A (010) slab of monoclinic Rb2P2MnS6 in P21/c, No. 14 (12.2 Å thin film) was studied in r2SCAN, where its ionization potential equals 4.41 eV. The Zn_V defect in kagome-staircase Ni3V2O8 (on 1 of 4 sublattice sites) was studied in optPBE-vdW, where its total spin magnetic moment of the cell equals 8.999 μB and its maximum spin magnetic moment on a single atom equals 1.425 μB. Within PBEsol, a neutral Sc vacancy (next to 3 Ag, 5 Ir and 6 Sc) in Sc4Ir3Ag in R-3m (32-atom cell, from the pure elements) is found to have a defect formation enthalpy ΔHf of 3.25 eV. A (11-20) slab of trigonal Ti3VC2Sb2 in P3m1, No. 156 (4.8 Å thin film) was studied in r2SCAN+SOC, where its near-Fermi-level density of states (DOS, window half-width ≈ 0.2 eV) equals 0.538 states/eV per atom. Within r2SCAN, trigonal Ru2CoAg in P3m1, No. 156 is found to have an elastic modulus C12 of 186.2 GPa, an elastic modulus C13 of 104.4 GPa, an elastic modulus C33 of 314.8 GPa, an elastic modulus C44 of 56.24 GPa, a maximum spin magnetic moment on a single atom of 1.921 μB and a Poisson's ratio (Voigt–Reuss–Hill average) of 0.328. The Cd_Y defect (site 1 of 2) in hexagonal YGaO3 in P63cm, No. 185 (on 1 of 6 sublattice sites) was studied in PBEsol, where its total spin magnetic moment of the cell equals 1 μB and its maximum spin magnetic moment on a single atom equals 0.115 μB. A (110) film of Zr2TaFe (about 9 Å thick, with Ru for the outermost Fe) was studied in HSEsol, where its calculated bandgap energy equals 0.00 eV. A (100) slab of orthorhombic LaMn2SiN in Cmcm, No. 63 (5.7 Å thin film) was studied in N12 (remark: not the ground state; doubtful: it includes the strain energy of another functional's geometry), where its surface energy γ equals 2.05 J/m².